DFT results

monoclinic Hg₁₁Ga₄P₄Cl₁₆ (space group C2/m, #12), -2% uniaxial deformation along [001] | LDA | energy relative to the unstrained structure 0.855 meV per atom | applied uniaxial stress (σ > 0 for tension) -0.452 GPa
Ba2HfZrO6 (space group Fm-3m), -1% biaxial strain in the (001) plane | PET-OMat-S (machine-learned potential) | energy relative to the unstrained structure 3.223 meV per atom | mean biaxial stress (tension positive) -3.514 GPa
Ti3MoSi4 (space group Pm), +1% uniaxial strain along [010] | PET-MAD-S 1.6 (machine-learned potential) | energy relative to the unstrained structure 0.705 meV per atom | applied uniaxial stress (σ > 0 for tension) 1.622 GPa
γ-Si3N4 (space group Fd-3m), +0.8% biaxial strain in the (001) plane | GFN1-xTB (tight binding) | energy relative to the unstrained structure 1.830 meV per atom | mean biaxial stress (tension positive) 4.009 GPa
trigonal Mo₃Ru₆Ni (space group P3m1, #156), +1% uniaxial deformation along [11̄00] | PET-OMat-S (machine-learned potential) | energy relative to the unstrained structure 0.748 meV per atom | applied uniaxial stress (σ > 0 for tension) 2.446 GPa
2H-ZnS, +2% equibiaxial strain in (0001), other strain components zero | PET-OMat-S (machine-learned potential) | energy relative to the unstrained structure 8.268 meV per atom | mean biaxial stress (tension positive) 3.017 GPa
monoclinic Co₃NiSi₄ (space group P2₁, #4), +4.5% equibiaxial strain in (100), other strain components zero | PET-OMat-S (machine-learned potential) | energy relative to the unstrained structure 57.20 meV per atom | mean biaxial stress (tension positive) 16.08 GPa
trigonal Al₂NP (space group P3m1, #156), -4.5% equibiaxial strain in (0001), other strain components zero | PBE | energy relative to the unstrained structure 53.76 meV per atom | mean biaxial stress (tension positive) -13.81 GPa
rutile TiO2 (space group P42/mnm), +3% biaxial strain in the (001) plane, other dimensions held | PET-MAD-S 1.6 (machine-learned potential) | energy relative to the unstrained structure 23.55 meV per atom | mean biaxial stress (tension positive) 11.08 GPa
trigonal SnSiGe₂ (space group P3m1, #156), -1% (0001) biaxial strain | GFN1-xTB (tight binding) | energy relative to the unstrained structure 2.111 meV per atom | mean biaxial stress (tension positive) -1.293 GPa
CdZnTe2 (space group P-4m2), +1.2% biaxial strain in the (110) plane | PET-OMat-S (machine-learned potential) | energy relative to the unstrained structure 1.379 meV per atom | mean biaxial stress (tension positive) 0.558 GPa
rhombohedral Sn₂SSe (space group R3̄m, #166), -1.5% (112̄0) biaxial strain | PET-OMat-S (machine-learned potential) | energy relative to the unstrained structure 3.088 meV per atom | mean biaxial stress (tension positive) -1.298 GPa